Computed values

According to HSE06 on r²SCAN geometries, an O atom (neighbours Ga at 1.84 Å (which has 4 O), Zn at 2.02 Å (4 O), In at 2.03 Å (4 O); 3.01 Å from the defect) at an O vacancy (charge 0; the missing O was bonded to 1 In and 2 Zn; nearest metals Zn at 1.7 Å, Zn at 1.7 Å, In at 2.5 Å, Ga at 3.6 Å and Zn at 3.6 Å) in amorphous InGaZnO4 quenched at 270 K/ps (remark: such values missed their lab check; a learned potential made the glass) has a C_Q (e²qQ/h) of ¹⁷O of 6.09 MHz and a quadrupolar asymmetry parameter ηQ of 0.16.